Calculated properties

Compound & System & Method & Remark & Result \\
\hline
Si-N bond breaking by HF2⁻(aq) in SiCN modeled as a Si(CH3)3-NHSiH3 cluster & 3 further explicit waters, etchant at 1 mol/L, associative path & LC-ωPBE-D3(BJ)/SMD//B3LYP-D4 & this method missed its lab check; in ωB97M-V/SMD it lies below a neighboring minimum, so is no barrier from that side & Gibbs energy of the second transition state relative to the separated reactants (Si-N breaks, 25 °C) 51.8 kJ/mol \\
beta-Ga2O3 & complex of a Ga-site vacancy and the H interstitial, charge -2, at a 4-fold site of Ga, 4-fold site of Ga and a 4-fold site of Ga, C1 symmetry, atom: the defect's H, with 1 O as neighbours & DFT-r2SCAN & - & single-atom (Einstein) wavenumber (stiffest axis, with all other atoms held) 3514 cm-1; single-atom (Einstein) wavenumber (middle axis, with all other atoms held) 844 cm-1; single-atom (Einstein) wavenumber (softest axis, with all other atoms held) 650 cm-1 \\
bcc Mo(110) / Pd3Si-terminated Fe2P-type Pd2Si(0001) junction & listed from the bottom up, matched at 21:4 surface cells, strained by up to 1.6%, each crystal's close-packed rows turned from the last one's by 14° & LAK + Landauer transport & the same calculation in r2SCAN missed its lab check on sharp joins of pure metals; an idealized interface; may not be converged & specific resistance 2.37 fΩ m²; mean electron reflection probability (incident from the lower Mo) 76.7 %; mean electron reflection probability (incident from the upper Pd2Si) 47.2 %; Landauer conductance per area 0.2619 ×10¹⁵ S/m² \\
bare molybdenum(110) & reaction Mo(NtBu)2(NMe2)2 → Mo(NtBu)2(NMe2)* + NMe2* (Mo(NtBu)2(NMe2)2 = bis(tert-butylimido)bis(dimethylamido)molybdenum), 1.54 nm² cell & r2SCAN+rVV10 & not checked against measurements & reaction energy (from the separated reactants to the adsorbed products, with the surface annealed) -5.79 eV \\
(2×1)-reconstructed Ge(100) carrying one Cl on every dimer atom & etch step (*Ge)2GeCl2 + HCl(g) → (*Ge)GeCl3 + *GeH (HCl breaking the Ge-Ge back bond; once the site has reacted with 1 Cl2), 1.28 nm² cell & RPBE//r2SCAN+rVV10 & not checked against measurements; includes the strain of a crowded layer & adsorption energy before reaction (negative if bound) 0.07 eV; reaction energy (from the separated reactants to the product) 0.13 eV \\
perovskite CaTiO3:Mg,Ta (1 Mg_Ti + 2 Ta_Ti per 8 f.u.) & lowest arrangement found, stress-free, space group P1, pseudocubic axes a ≤ b ≤ c & r2SCAN+rVV10 & not checked against measurements; includes local shifts around the defects & mean polar displacement of Ti along a 0.018 Å; mean polar displacement of Ti along b 0.010 Å; mean polar displacement of Ti along c 0.045 Å \\
the gas-phase ion-pair formation e⁻ + SnH2(NMe2)2 → SnH(NMe2)2⁺ + H⁻ + e⁻ & - & PBE0-D3(BJ)//ωB97X-D3(BJ) & not checked against measurements & thermochemical threshold energy at 0 K 8.55 eV \\
gas-phase reaction TeH(vinyl) → Te + C2H4 & - & PBE0-D3(BJ) & not checked against measurements; the products need a change of spin & activation enthalpy at 298 K (one step) 122.0 kJ/mol; activation entropy at 298 K and 1 bar (one step) -12 J/(mol K) \\
gas-phase reaction MoCl5(NHMe) → MoCl5 + NHMe & - & a collision-limit estimate on PBE0-D3(BJ) & not checked against measurements & log10 of an upper bound on the high-pressure rate constant in s⁻¹ (200 °C) 3.7; log10 of an upper bound on the high-pressure rate constant in s⁻¹ (300 °C) 6.3; log10 of an upper bound on the high-pressure rate constant in s⁻¹ (400 °C) 8.2 \\
adsorption structure of SiF4 on dehydrated a-SiO2 bearing 1.4 free OH nm⁻² and strained, surface-exposed silicon atoms & coverage 0.69 per nm², intact & r2SCAN+rVV10 & this method missed its lab check; one small patch, and a learned potential made the glass; the surface is metastable, as it has a lower form; at best metastable, as a reacted form is lower in r2SCAN+rVV10 & adsorption energy (negative if bound) -0.55 eV \\
HfO2 (monoclinic, (001) orientation) on SiO2 (amorphous) & O atom (bonded to 2 Si at 1.63 to 1.64 Å with an angle of 134°; 5.4 Å from the defect's centre; 3.6 Å into the amorphous SiO2 from the interface) at an O vacancy (charge 0; 0.5 Å into the monoclinic HfO2 from the interface) in a stack & r2SCAN ΔSCF on HSE06 geometries & atoms' shifts narrowly missed their lab check; one small model of the interface & core-level O 1s binding-energy shift (relative to the same atom without the defect) -0.25 eV \\
a-Si3N4 with 4.3 NH2/nm² and 4.3 NH/nm² & (cyclopentadienyl)tris(dimethylamido)hafnium adsorbed on a full inhibitor layer of 2,2,6,6-tetramethyl-3,5-heptanedione (enol) (bound by Hthd + NH2* → C11H19O2* + NH3; 1.7 per nm²), 1.16 nm² cell & transition-state theory on r2SCAN+rVV10 & not checked against measurements; one patch of a glass that a learned potential made; the slab has a lower form; with estimated vibrations & log10 of the rate constant of molecular desorption in s⁻¹ (150 °C) 11.6 \\